{"compound": "InGaO3 II", "system": "Be atom occupying an In lattice site (Be_In), substituted fraction x = 1/6", "method": "GGA-PBEsol", "cell spin magnetic moment [μ_B]": 1, "largest on-site spin moment [μ_B]": 0.183}
{"compound": "β-NaS", "space_group": "P63/mmc", "method": "PBEsol+D3", "effective mass of electrons [m₀]": 0.51}
{"compound": "(110)-oriented CuIrS2 surface", "space_group": "P21/m, No. 11", "system": "d_slab = 12.2 Å", "method": "GGA-PBEsol", "mean NN distance [Å]": 2.245, "distance between the top and bottom atomic planes of the slab [Å]": 10.26, "closest atom–atom distance [Å]": 2.168}
{"compound": "BeZnTe2", "space_group": "P3m1, No. 156", "method": "MACE-MPA-0 (machine-learned potential)", "shear modulus (VRH average) [GPa]": 26.42, "E_VRH [GPa]": 68.24, "c11 [GPa]": 92.08, "c12 [GPa]": 42.01, "c13 [GPa]": 26.77, "c33 [GPa]": 115.5}